Calculated properties

crystal	symmetry	system	functional	result	lab value
CoPd3Ni2Si3	P3m1	-	MACE-MPA-0 (machine-learned potential)	lowest optical phonon at the zone centre (negative if imaginary) 34.93 cm⁻¹	-
SrN2	I4/mmm	-	PET-OMAD-S (machine-learned potential)	lowest optical phonon at the zone centre (negative if imaginary) 245.6 cm⁻¹	-
BeSO4	I-4	-3% uniaxial strain along [110], other dimensions held	DFT-PBEsol	lowest optical phonon at the zone centre (negative if imaginary) 173.7 cm⁻¹; mean electronic relative permittivity 2.456; long-wavelength refractive index (mean over directions) 1.567	-
erbium tantalate	I-4m2	-	MACE-MPA-0 (machine-learned potential)	lowest optical phonon at the zone centre (negative if imaginary) 37.20 cm⁻¹	-
PtAu	P4/mmm	-	EAM (force field)	lowest optical phonon at the zone centre (negative if imaginary) 102.6 cm⁻¹	-
CaZnO2	R-3m	-	DFT-PBEsol	lowest optical phonon at the zone centre (negative if imaginary) 114.1 cm⁻¹	-
Ge5Si	P3m1	at 0.5 gigapascals	PET-OMat-S (machine-learned potential)	lowest optical phonon at the zone centre (negative if imaginary) 54.81 cm⁻¹	-
InGa3As2Sb2	Cmm2	under biaxial strain of -1% in the (001) plane	SevenNet-0 (machine-learned potential)	lowest optical phonon at the zone centre (negative if imaginary) 57.44 cm⁻¹	-
LiF2H	R-3m	-	DFT-PBE	lowest optical phonon at the zone centre (negative if imaginary) 152.9 cm⁻¹; mean electronic relative permittivity 1.902; long-wavelength refractive index (mean over directions) 1.379; birefringence (extraordinary less ordinary index) 0.101	refractive index = 1.319 (at 589 nm, middle principal value)
ordered In0.5Al0.5N	P3m1	-	DFT (LDA)	lowest optical phonon at the zone centre (negative if imaginary) 144.3 cm⁻¹	-
PtCuGa2	P4/mmm	-	PET-OMat-S (machine-learned potential)	lowest optical phonon at the zone centre (negative if imaginary) 60.58 cm⁻¹	-
ordered Sn0.5Si0.5C	P-4m2	under biaxial strain of +3% in the (110) plane	DFT-PBEsol	lowest optical phonon at the zone centre (negative if imaginary) 225.0 cm⁻¹	-